Calculated properties

Within DFT-LDA, L12 ScAl3 (Pm-3m) is found to have a density of states within about 0.2 eV of the Fermi level of 0.301 states/eV per atom.
hexagonal ReP₂ (P6₃/mmc, hexagonal) was studied in GGA-PBE, where its density of states within about 0.2 eV of the Fermi level equals 0.449 states/eV per atom.
monoclinic PdNi₃Ag₂Sn₂ (Pm, monoclinic) (+0.75% biaxial strain in the (010) plane) was studied in revPBE, where its density of states within about 0.2 eV of the Fermi level equals 0.627 states/eV per atom, its energy relative to the unstrained cell equals 0.733 meV/atom and its mean in-plane stress, positive in tension equals 1.043 GPa.
Within GGA-PBEsol, monoclinic Ag₃CuIn₂Sn₂ (Pm, monoclinic) (+2.4% biaxial strain in the (100) plane) is found to have a density of states within about 0.2 eV of the Fermi level of 0.384 states/eV per atom.
trigonal MnFe₂ (P-3m1, trigonal) (-1.5% biaxial strain in the (10-10) plane) was studied in revTPSS, where its density of states within about 0.2 eV of the Fermi level equals 1.043 states/eV per atom, its mean Fermi velocity equals 3.142 10⁵ m/s, its spin polarisation near the Fermi level equals 51.19 % and its largest spin moment on one atom equals 2.072 μB.
Within GGA-PBEsol, tetragonal Ag₂Cu₂Al (I4mm, tetragonal) (-2.4% biaxial strain in the (001) plane) is found to have a density of states within about 0.2 eV of the Fermi level of 0.271 states/eV per atom, an energy relative to the unstrained cell of 2.085 meV/atom and a mean in-plane stress, positive in tension of -0.982 GPa.
Within GGA-PBEsol, Ti3MoCN3 (Amm2) (-2% biaxial strain in the (001) plane) is found to have a density of states within about 0.2 eV of the Fermi level of 0.323 states/eV per atom, an energy relative to the unstrained cell of 18.87 meV/atom and a mean in-plane stress, positive in tension of -16.11 GPa.
orthorhombic Ni₂InBi (Pmn2₁, orthorhombic) (+4.5% biaxial strain in the (010) plane) was studied in GGA-PBE, where its density of states within about 0.2 eV of the Fermi level equals 0.610 states/eV per atom, its energy relative to the unstrained cell equals 17.68 meV/atom and its mean in-plane stress, positive in tension equals 3.565 GPa.
orthorhombic Mn₂Ni₂N (Cmmm, orthorhombic) was studied in optB88-vdW, where its density of states within about 0.2 eV of the Fermi level equals 0.741 states/eV per atom, its spin polarisation near the Fermi level equals -26.28 % and its largest spin moment on one atom equals 2.661 μB.
Within GGA-PBE, hexagonal TaInSe₂ (P-6m2, hexagonal) is found to have a density of states within about 0.2 eV of the Fermi level of 0.454 states/eV per atom and a mean Fermi velocity of 4.485 10⁵ m/s.
Within r²SCAN, tetragonal Zr₂Nb₃C₂N₃ (I4mm, tetragonal) is found to have a density of states within about 0.2 eV of the Fermi level of 0.348 states/eV per atom.
Within GGA-PBE, tetragonal Sr₂RuSnO₆ (P4/mmm, tetragonal) (remark: doubtful) is found to have a density of states within about 0.2 eV of the Fermi level of 0.366 states/eV per atom, a spin polarisation near the Fermi level of -2.04 % and a largest spin moment on one atom of 1.049 μB.